r2SCAN gives substitutional phosphorus complexed with a single vacancy in diamond-cubic Ge (No. 227) (at the measured lattice, charge -1) (remark: the ground state's spin is unsure) a Bader charge of one Ge atom 5.0 Å from the defect center of -0.03 e, an average net Bader charge of 2 germanium atoms at a distance of 5.7 Å from the defect centre of -0.01 e and a Bader charge of one Ge atom 5.8 Å from the defect center of -0.02 e.